non-crystalline In-Ga oxide of metal composition In:Ga = 2:1, O atom (bonded to 3 In and 1 Ga; 3.78 Å from the defect) at an O vacancy holding one H (charge +1; as H on metal; the missing O was bonded to 2 In and 1 Ga; nearest metals Ga at 1.9 Å, In at 2.3 Å, In at 2.6 Å, In at 3.2 Å and In at 3.4 Å); HSE06 on r²SCAN geometries (remark: such values missed their lab check; a learned potential made the glass); ¹⁷O quadrupolar coupling constant C_Q: -3.52 MHz
zinc-blende Ge$_{0.5}$Si$_{0.5}$, Ir-for-Ge substitution (Ir$_\text{Ge}$), ordered model, neutral, 1 unpaired electron, 1e20 defects/cm³; r²SCAN + T-matrix and Boltzmann transport (remark: this method missed its lab check; leaves out scattering by the defect's spin or reorientation; the real, disordered material conducts heat much less well); mean defect-induced phonon scattering rate at 0.5 THz: 0.14 ns⁻¹; mean defect-induced phonon scattering rate at 1 THz: 3.5 ns⁻¹; mean defect-induced phonon scattering rate at 1.5 THz: 77 ns⁻¹; mean defect-induced phonon scattering rate at 2 THz: 190 ns⁻¹; mean defect-induced phonon scattering rate at 3 THz: 85 ns⁻¹; mean defect-induced phonon scattering rate at 4 THz: 68 ns⁻¹
sapphire (Al$_{2}$O$_{3}$), Ni-for-Al substitution (Ni$_\text{Al}$), charge -1, spin 1, about C3 symmetry, nucleus: O with 3 Al at 1.81 to 1.92 Å and 1 Ni at 1.98 Å, 1.98 Å from the atom with the most spin, mean of 6 alike; r²SCAN on HSE06 geometries (remark: in a test radical the isotropic part was over 25% off the all-electron value); ¹⁷O A$_{iso}$: -22.1 MHz; anisotropic part b of the ¹⁷O hyperfine interaction (A∥ = a$_{iso}$ + 2b): -5.63 MHz
zb-AlN:Be,Si with Be on 16.7% and Si on 16.7% of cation sites, stress-free, one quasi-random Al32Be8Si8N48 cell; r²SCAN (remark: not checked against measurements); a: 4.276 Å
α-BeO, O-vacancy-assisted migration of O-site F, path: the lowest for long-range travel within one plane, charge +1; GGA-PBEsol (remark: a rival form or path lies close; not checked against measurements); lowest principal value of the elastic dipole difference, saddle point minus orientation-averaged ground state (positive = expansive): 1.7 eV; intermediate principal value of the saddle-point elastic dipole tensor relative to the orientation-averaged ground state (positive = expansive): 2.9 eV; largest principal value of the saddle-point elastic dipole tensor relative to the orientationally averaged ground-state dipole tensor (positive for lattice expansion): 10.9 eV
InGaZnO4 in P2/m, N on O's site next to a vacancy of In, Ga and Zn ordered in rows, charge -1, spin 1/2, on the In site with 6 O at a mean 2.19 Å and the O site with 1 Ga and 3 In at a mean 2.15 Å, about C1 symmetry, nucleus: In with 6 O at 2.08 to 2.31 Å, 3.11 Å from the atom with the most spin; r²SCAN on HSE06 geometries (remark: this charge is never the stable one; the isotropic part lacks core polarization); Fermi contact hyperfine parameter a of ¹¹⁵In: 11.7 MHz; ¹¹⁵In dipolar hyperfine coupling T (A∥ = A$_{iso}$ + 2T): 1.81 MHz
hexagonal Si in P6$_{3}$/mmc, hexagonal-diamond structure, in tension along [2-1-10], other stresses relaxed; r²SCAN; length of the most stretched Si–Si bond at 25.6% tensile strain: 2.602 Å; length of the most stretched Si–Si bond at 26.2% tensile strain: 2.599 Å
wurtzite Al$_{0.67}$Sc$_{0.33}$N(0001) thin-film capacitor with its top and bottom Mo(110) electrodes shorted together, 8 cation planes thick, ordered alloy with zigzag chains of the rarer cation, bcc Mo strained to fit the film, abrupt single-domain model, with 1/3 N added for each outermost cation at its top interface, polarized toward the top interface; LDA on r²SCAN+rVV10 geometries (remark: the same calculation in HSE06 missed its lab check); electron Schottky barrier height with polarization pointing away from the interface: 0.78 eV; electron barrier height for polarization directed toward the interface: 1.25 eV; p-type SBH (polarization away from the interface): 2.03 eV; hole injection barrier at the electrode to which the polarization points: 1.56 eV
orthorhombic ZrSi$_{2}$ in Cmcm, interstitial Zr (Zr$_\text{i}$); r²SCAN (remark: this method missed its lab check on diffusion in compounds; a lower path may exist; the path runs obliquely to this direction); activation energy for migration along [001]: 0.63 eV
gas-phase abstraction TS connecting the reactants Al(CH$_{3}$)$_{3}$ + NH$_{2}$ to the products Al(CH$_{2}$)(CH$_{3}$)$_{2}$ + NH$_{3}$, doublet path; ωB97X-D3(BJ); d(C–H) of the breaking bond: 1.35 Å; Mayer bond order of the breaking C–H bond: 0.52; forming N–H bond length: 1.40 Å; Mayer bond order of the forming N-H bond: 0.35
protonolysis reaction Sn(CH$_{3}$)F$_{3}$(g) + HF(g) → SnF$_{4}$(g) + CH$_{4}$(g); ωB97X-D3(BJ); new Sn–F bond length in the first product: 1.88 Å; Sn-F Mayer BO (bond formed, product 1): 0.91; Hirshfeld stockholder charge on the first product's tin atom: 0.98 e; new H–C bond length in the second product: 1.10 Å; Mayer bond order (MBO) of the newly formed H–C bond in the second product: 1.00
Pt(CO)$_{2}$* on Pt(111); RPBE//rev-vdW-DF2 (remark: the same calculation in rev-vdW-DF2 missed its lab check); formation energy w.r.t. Pt(s) + CH$_{4}$(g) + H$_{2}$O(g) + H$_{2}$(g): 3.22 eV
hydroxylated monoclinic ZrO2(001), with 7.5 bridging OH per nm², N atom (in C8H26HfN4; bonded to H, 2 C and Hf; donating an H bond to O) of reacted Hf(NMe2)4 (turned into C8H26HfN4 (with H2 from the slab, on O)), coverage 0.93 per nm²; r²SCAN ΔSCF on r²SCAN+rVV10 geometries (remark: not checked against measurements; other products may be lower); core-level shift (CLS) of N 1s referenced to the N atom with 2 C and one Hf as nearest neighbors in an isolated Hf(NMe2)4 molecule: 1.58 eV; N 1s binding-energy shift excluding final-state relaxation (reference: N bonded to 2 C and Hf in the gas-phase Hf(NMe2)4 precursor): 2.15 eV; final-state relaxation part of the N 1s chemical shift relative to N bonded to 2 C and one Hf in an isolated Hf(NMe2)4 molecule: -0.57 eV
loss of one H atom from adsorbed CH$_{3}$CH$_{2}$OH to the Ru(0001) surface, leaving CH$_{3}$CH$_{2}$O* and H*, at a CO precoverage of 9.8 per nm², 1.02 nm² cell; rev-vdW-DF2 (remark: not checked against measurements); surface reaction energy ΔE, each adsorbate in its own cell: -0.33 eV
H2O adsorbed on Mo(321) precovered with 2.4 (Cp) per nm², 1.67 nm² cell; rev-vdW-DF2 (remark: the layer has a lower arrangement that the search missed); shortest O-Mo distance (adsorbate O, surface Mo): 2.42 Å; d$_{max}$(O-H) within the adsorbate: 1.00 Å
reactant complex of the gas-phase ligand exchange YCp3 + AlH3 → YHCp2 + AlH2Cp, singlet; ωB97M-V//ωB97X-D3(BJ) (remark: not checked against measurements); ΔH_298 with respect to the isolated reactants: -52.8 kJ/mol
bilayer of GaSe-type GaInSe2 (Se-In-Ga-Se from the bottom) on ZrSe2 midway between AbC AbbA and AbC BccB stacking, sites lettered from the bottom, anions in capitals, strained to a common lattice; optB86b-vdW (remark: not checked against measurements); out-of-plane potential difference (top minus bottom, in vacuum): 303.8 mV
amorphous In-Ga-Zn oxide (In:Ga:Zn = 1:1:4), Zn atom (bonded to 4 O; 3.81 Å from the defect) at an O vacancy holding two H (charge +2; as one H on metal and a hydroxyl; the missing O was bonded to 1 In, 1 Ga and 2 Zn; nearest metals Ga at 1.9 Å, Zn at 2.0 Å, In at 2.6 Å, Ga at 3.3 Å and Zn at 3.5 Å); LAK on r²SCAN geometries (remark: such values missed their lab check; a learned potential made the glass; the structure isn't a minimum in HSE06); C_Q (e²qQ/h) of ⁶⁷Zn: -25.0 MHz
zinc-blende GaP in F-43m, Mg on Ga's site next to O on P's site, charge -2, Cs symmetry, local vibrational mode: the 2nd highest of 4, shared by the defect's O and Mg; r²SCAN; ν$_{harm}$: 504 1/cm; harmonic vibrational frequency (64-site supercell, single k-point): 503 1/cm; harmonic vibrational frequency with ¹⁸O substituted for ¹⁶O at the defect O atom: 484 1/cm; harmonic mode frequency ω (defect Mg as ²⁶Mg instead of ²⁴Mg): 500 1/cm
P on Mo's site in free-standing monolayer 2H-MoS2; HSE (remark: a lower bound, as the guest's own compounds aren't counted; not checked against measurements); charge-neutral formation energy, Mo-rich limit, P from black phosphorus: 5.62 eV; charge-neutral formation energy, S-rich limit, P from black phosphorus: 2.70 eV
uncovered (0001) face of cobalt, C atom (bonded to O and 2 C, and to Co of the surface) of intact adsorbed acetone, coverage 1.19 per nm²; r²SCAN ΔSCF on r²SCAN+rVV10 geometries; E$_{B}$(C 1s) (E$_{F}$ = 0, calibrated to one experimental line): 284.95 eV
Si$_{0.75}$Ge$_{0.25}$(001) channel strained to Si with HfO$_{2}$/SiO$_{2}$ as gate dielectric, O atom (bonded to 2 Si at 1.61 to 1.63 Å with an angle of 147°; 2.5 Å from the defect's centre; 1.0 Å into the amorphous SiO2 from the Si0.75Ge0.25/SiO2 interface at the channel's upper face) at an O vacancy with added F (charge +1; at the Si0.75Ge0.25/SiO2 interface at the channel's upper face) in a stack; r²SCAN ΔSCF on HSE06 geometries (remark: atoms' shifts narrowly missed their lab check; one small model of the interface; the alloy is an ordered stand-in); O 1s XPS chemical shift from the mean line inside the amorphous SiO$_{2}$ on the top face of the channel in the defect-free stack: 0.17 eV
NH$_{2}$-terminated α-cristobalite SiO$_{2}$(101) (4.9 groups per nm²), reaction N-H* + ZrCp(NMe2)3 → N-Zr(C5H5)(NMe2)2* + HNMe2 (first ligand exchange), 1.63 nm² cell; HSE06-D3(BJ)//r²SCAN+rVV10 with a ωB97M-V cluster correction (remark: r2SCAN+rVV10 missed its lab check on barriers; the surface is metastable, as it has a lower form); energy barrier relative to the adsorbed reactants: 0.52 eV; E(TS) − E(separated reactants): -0.44 eV; ΔE‡_rev (adsorbed products → TS): 0.67 eV; overall barrier E$_{b}$ (biggest climb from any state to a downstream state, up to and including desorption): 0.52 eV
hydroxylated (0001) surface of wurtzite ZnO with 5.6 bridging OH groups per nm², surface Zn atom (bonded to 3 O, and to N of the adsorbate; 1.1 Å below the adsorbate-free surface's top heavy atom; one of 2 alike) beside the adsorbed product of the step O-H* + ZrCp(NMe2)3 → O-Zr(C5H5)(NMe2)2* + HNMe2, coverage 0.92 per nm²; r²SCAN on r²SCAN+rVV10 geometries (remark: the slab has an unscreened polarization field; the product may have lower forms); Bader charge on Zn in the ground state: 1.24 e; Bader charge on Zn in the core-hole state, including the charge of the hole: 1.80 e
dissociation of adsorbed Ni(CH$_{2}$CHCH$_{2}$)$_{2}$ into adsorbed Ni(CH$_{2}$CHCH$_{2}$)(CH$_{2}$CHCH) and H on CH$_{2}$CHCH$_{2}$-precovered Al/Ni-terminated NiAl(110) (2.1 CH$_{2}$CHCH$_{2}$/nm²), 0.94 nm² cell; optB88-vdW//rev-vdW-DF2 (remark: the same calculation in rev-vdW-DF2 missed its lab check on clean surfaces' barriers; any barrier to entering the layer is left out); E$_{a}$,app (from the gas-phase reactant): -0.17 eV
Si dangling-bond site backed by three N and substituted with Sb, near the interface of Si$_{3}$N$_{4}$ on the polar orientations of GaN, 5.1 Å into the amorphous Si3N4 from interface 2, the N face, (000-1), of GaN against Si3N4; r²SCAN (remark: one site in one model; the same calculation in HSE06 missed its lab check); defect transition level (0/-1) above E$_{V}$ of GaN: 2.02 eV
SiO2 on Si(001) (model 3), Si atom (bonded to 3 Si at 2.30 to 2.42 Å; 2.5 Å from the defect's centre; 2.3 Å into the Si from the interface) at a Si vacancy with added 2 H (charge -1; spin moment 1 μB; 3.4 Å into the Si from the interface) in a stack; HSE (remark: one small model of the interface); IAO-derived net atomic charge q(Si) in the ground state: -0.23 e
tetragonal (P42/nmc) Hf$_{0.5}$Zr$_{0.5}$O$_{2}$ co-doped with 12.5 at.% La and 6.25 at.% Mo (cation basis), stress-free, one quasi-random Hf13Zr13La4Mo2O64 cell; HSE (remark: not checked against measurements; the tetragonal cell is distorted, and is tetragonal only on average); min(a$_{pc}$, b$_{pc}$, c$_{pc}$): 5.154 Å; length of the middle pseudocubic axis: 5.154 Å; long-axis lattice parameter of the pseudocubic cell: 5.333 Å
the gas-phase dissociation FeBr2(CO)2 → FeBr(CO)2 + Br; CCSD(T)//ωB97X-D3(BJ) (remark: not checked against measurements; a ground state's spin is unsure); bond dissociation energy D_0: 2.88 eV
[AsO(PO$_{4}$)(OH)]³⁻ dissolved in water, trigonal pyramidal, singlet, ligand bound by 1 phosphoryl O; ligand, in any protonation state: phosphate; ωB97M-V/SMD//B3LYP-D4 with no outer waters; As IAO atomic charge: 1.23 e; IAO charge on the PO$_{4}$ ligand: -2.46 e; oxo oxygen partial charge from intrinsic atomic orbital analysis: -1.17 e; OH ligand charge (IAO): -0.59 e; partial charge on the most positive H atom from intrinsic atomic orbital analysis: 0.361 e
complex of substitutional manganese on the titanium site and one oxygen vacancy at a (100) 180° domain wall in tetragonal BaTiO$_{3}$, with a and b clamped to SrTiO3, charge 0, defect at (0.5, 0.5, 0.5) and (0.5, 0.5, 0) of the non-polar parent's cell, one defect per 65 Å² of wall, wall moving held flat; r²SCAN on r²SCAN+rVV10 geometries (remark: not checked against measurements; one structure has almost no gap; the defect partly reverses its neighbours); barrier to the wall stepping through the defect in the more favorable direction: 0.127 eV; energy barrier for the domain wall to step through the defect in the harder direction: 0.146 eV; overall DW propagation barrier across the defect site (easier direction): 0.390 eV; largest overall uphill energy for the domain wall to get past the defect, harder of the two directions: 0.391 eV
non-crystalline In-Ga oxide of metal composition In:Ga = 1:5, Ga atom (bonded to 4 O; to 5 O without the defect; 2.16 Å from the defect) at an O vacancy holding one H (charge +1; as H on metal; the missing O was bonded to 3 Ga; nearest metals Ga at 1.8 Å, Ga at 1.9 Å, Ga at 2.2 Å, Ga at 3.6 Å and Ga at 3.8 Å); LAK on r²SCAN geometries (remark: such values missed their lab check; a learned potential made the glass); ⁷¹Ga quadrupolar coupling constant C_Q: 12.3 MHz